Computed values

Formula & Symmetry & Case & Theory & Remark & Result \\
\hline
Ru6AlNb2Ti3 & No. 12 & - & PBEsol & - & E_f -0.6 eV/atom \\
NS & No. 14 & at 1.5 GPa & r²SCAN+D3(BJ) & without LO-TO splitting & highest Γ-point phonon frequency 963 cm-1 \\